Computed values

Q: What does r2SCAN + harmonic transition-state theory give for an O vacancy near the interface of amorphous HfO2 on amorphous In3GaZn2O8 (2.0 Å into the amorphous In3GaZn2O8 from interface 2, total charge +2, reaction: H in the O vacancy + H on a nearby anion → the vacancy + H2) (remark: one path at one site in one model; only H's modes are counted, with one too many at the saddle; no tunnelling; not checked against measurements)?
A: The kinetic isotope effect on the forward rate, hydrogen over deuterium (at 125 °C) is 1.5, the kinetic isotope effect on the forward rate, hydrogen over deuterium (at 400 °C) is 1.1, the kinetic isotope effect on the reverse rate, hydrogen over deuterium (at 125 °C) is 1.0 and the kinetic isotope effect on the reverse rate, hydrogen over deuterium (at 400 °C) is 1.0.

Q: What does r2SCAN + harmonic transition-state theory give for a regular Si-Si bond near the nitrided SiO2/Si(001) interface (1.2 Å into the Si from interface 1, total charge 0, reaction: Si-Si + H2S → Si-SH + H-Si) (remark: one path at one site in one model; only H's modes are counted; no tunnelling; not checked against measurements)?
A: The kinetic isotope effect on the forward rate, hydrogen over deuterium (at 125 °C) is 2.6, the kinetic isotope effect on the forward rate, hydrogen over deuterium (at 400 °C) is 2.0, the kinetic isotope effect on the reverse rate, hydrogen over deuterium (at 125 °C) is 1.8 and the kinetic isotope effect on the reverse rate, hydrogen over deuterium (at 400 °C) is 1.6.

Task: estimate the r2SCAN + harmonic transition-state theory result for a Ga dangling bond (backed by three N) near the interface of Si3N4 on the polar faces of GaN (0.6 Å into the GaN from interface 1, the Ga face, (0001), of GaN against Si3N4, total charge 0, reaction: Ga-H + H′2 → Ga-H′ + HH′) (remark: one path at one site in one model; the H2 is bound to the site; only H's modes are counted, with one too many at the saddle; no tunnelling; not checked against measurements).
Answer: kinetic isotope effect on the forward rate, hydrogen over deuterium (at 125 °C) 0.9 and kinetic isotope effect on the forward rate, hydrogen over deuterium (at 400 °C) 1.0

Q: What does r2SCAN + harmonic transition-state theory give for a near-interface Ge dangling bond backed by three O, GeO2 on Ge(001) (3.7 Å into the amorphous GeO2 from interface 2, total charge +1, reaction: Ge-H + H on an anion → bare Ge + H2) (remark: one path at one site in one model; only H's modes are counted; no tunnelling; not checked against measurements)?
A: The kinetic isotope effect on the forward rate, hydrogen over deuterium (at 125 °C) is 3.2 and the kinetic isotope effect on the forward rate, hydrogen over deuterium (at 400 °C) is 2.0.